When In3As2Sb [P3m1, no. 156] is calculated with PET-OMAD-S (machine-learned potential), the heat of formation is -0.14 eV/atom.
We ran PET-OMAD-S (machine-learned potential) on YScAlN3 [Imm2] and found that its heat of formation is -1.59 eV/atom.
We ran PET-OMAD-S (machine-learned potential) on CuPb2Sn2 [Ccc2, no. 37] and found that its heat of formation is 0.05 eV/atom.
We ran PET-MAD-S 1.6 (machine-learned potential) on Ga2Al3BN6 [Cm, no. 8] and found that its heat of formation is -1.10 eV/atom.
When TaNbN2 [P-6] is calculated with PET-OMAD-S (machine-learned potential), the heat of formation is -1.31 eV/atom.
We ran PBE on SbGa4PAs4 [Cm, no. 8] and found that its heat of formation is -0.16 eV/atom.
When Ti4Co7Ge6 [Im-3m, no. 229] is calculated with r2SCAN (remark: doubtful: it includes the strain energy of another functional's geometry), the heat of formation is -0.45 eV/atom.
We ran PET-OMat-S (machine-learned potential) on Ga2PAs [P3m1, no. 156] (ordered, space group P3m1, 33% unlike pairs) and found that its heat of formation is -0.37 eV/atom.
We ran MACE-MPA-0 (machine-learned potential) on Cd2WC2 [Imm2, no. 44] (remark: doubtful: it relaxed to a cell whose proportions differ from the given one's by over 8%) and found that its heat of formation is 0.92 eV/atom.
We ran vdW-DF-C09 on TaNb6C7 [R-3m, no. 166] (remark: doubtful: it includes the strain energy of another functional's geometry) and found that its heat of formation is -0.70 eV/atom.
When Mo3Ir [Pmm2, no. 25] is calculated with LAK (remark: doubtful: it includes the strain energy of another functional's geometry), the heat of formation is 0.11 eV/atom.
We ran r2SCAN on Al6N5As [Cm, no. 8] and found that its heat of formation is -1.27 eV/atom.
When KLiSO [P3m1, no. 156] is calculated with PBE, the heat of formation is -1.01 eV/atom.
When ZrTaF6 [Fm-3m, no. 225] is calculated with PBE, the heat of formation is -2.86 eV/atom.
When Cu3SbTe4 [Pm-3m, no. 221] is calculated with rSCAN (remark: doubtful: it includes the strain energy of another functional's geometry), the heat of formation is 0.26 eV/atom.
When TiZr2N3 [P-3m1] is calculated with LDA, the heat of formation is -2.15 eV/atom.
When Ca2PbZrO6 [Fm-3m] is calculated with PBEsol, the heat of formation is -2.40 eV/atom.
We ran PET-OMat-S (machine-learned potential) on Fe2Co7Mn [P3m1] and found that its heat of formation is 0.05 eV/atom.
When IrCoCu2Al4 [Cmm2, no. 35] is calculated with r2SCAN (remark: doubtful: it includes the strain energy of another functional's geometry), the heat of formation is -0.53 eV/atom.
We ran MACE-MPA-0 (machine-learned potential) on NaAlOSe [Pmm2] (remark: doubtful: it includes the strain energy of another functional's geometry) and found that its heat of formation is -1.38 eV/atom.
We ran MACE-MPA-0 (machine-learned potential) on Pb2RuHfO6 [I4/m, no. 87] and found that its heat of formation is -1.92 eV/atom.
When Mg2VAs2O9 [I4cm] is calculated with PBE+U, the heat of formation is -2.31 eV/atom.
When HfZr2TiN4 [C2/m] is calculated with PET-OMat-S (machine-learned potential), the heat of formation is -1.79 eV/atom.
We ran revTPSS on Ti2NbTaSi8 [Pmm2, no. 25] (remark: doubtful: it includes the strain energy of another functional's geometry) and found that its heat of formation is -0.58 eV/atom.
When Ga2TeS [Fmmm] is calculated with SCAN (remark: doubtful: it includes the strain energy of another functional's geometry), the heat of formation is -0.30 eV/atom.
When Mg2GeSiN4 [P21] is calculated with PBE (remark: doubtful: it includes the strain energy of another functional's geometry), the heat of formation is -0.82 eV/atom.
When In2GaAs3 [P3m1, no. 156] is calculated with r2SCAN (remark: doubtful: it includes the strain energy of another functional's geometry), the heat of formation is -0.38 eV/atom.
When Al2SbP [R-3m, no. 166] is calculated with TPSS (remark: doubtful: it includes the strain energy of another functional's geometry), the heat of formation is -0.15 eV/atom.
When Nb2Si [P-3m1, no. 164] is calculated with r2SCAN (remark: doubtful: it includes the strain energy of another functional's geometry), the heat of formation is -0.09 eV/atom.
We ran PBE+D3(BJ) on AlB5N3P3 [Amm2, no. 38] and found that its heat of formation is -0.09 eV/atom.
We ran rSCAN on Sn5Ge3 [Cm, no. 8] (remark: doubtful: it includes the strain energy of another functional's geometry) and found that its heat of formation is 0.06 eV/atom.
When GdFe2Ga2Al8 [Cmcm, no. 63] is calculated with PBE+U, the heat of formation is -0.33 eV/atom.